Computed values

tetragonal Zr5Te4(110) on a zircon-type ZrSiO4(110) substrate / r2SCAN+rVV10 with HSE06 band edges (remark: this method failed a lab check: a barrier's change between two metals on one substrate) / ΦBn 1.24 eV / ΦBp 5.25 eV
interface between ScPd2Ga and 4H-SiC(000-1) / r2SCAN with HSE06 band edges (remark: this method failed its lab check) / ΦBn 1.81 eV / ΦBp 1.32 eV
interface between La and Cd2SeTe(110) / r2SCAN with HSE06 band edges (remark: this method failed a lab check: a barrier's change between two contacts on one III–V crystal; this method failed a lab check: a barrier's change between two nitrides or other such compounds on Si or Ge) / ΦBn -0.26 eV / ΦBp 1.35 eV
interface between Y2C and SiGe(110) / r2SCAN with HSE06 band edges (remark: this method failed its lab check) / ΦBn 0.60 eV / ΦBp 0.43 eV
a-Al0.6Ca0.4O1.3/Ge gate stack / r2SCAN with hybrid band edges (remark: a learned potential made the glass; this method failed its lab check) / conduction band offset ΔEc (positive if lower in Ge) 3.037 eV / valence band offset ΔEv (positive if lower in Al0.6Ca0.4O1.3) 2.862 eV
rhombohedral LiPb(11-20) on a chalcopyrite AgAlTe2(110) substrate / r2SCAN+rVV10 with HSE06 band edges (remark: this method failed a lab check: a barrier's change between two metals on one substrate) / ΦBn 1.01 eV / ΦBp 0.95 eV
monolayer ZrSe2 contacted by Os(10-10) / r2SCAN+rVV10 with HSE06 band edges (remark: this method failed a lab check: a barrier's change between two contacts, against spectra) / ΦBn 0.362 eV / ΦBp 0.68 eV
Zn(0001) on Li2O(111) (antifluorite structure) / r2SCAN+rVV10 with HSE06 band edges / ΦBn 4.23 eV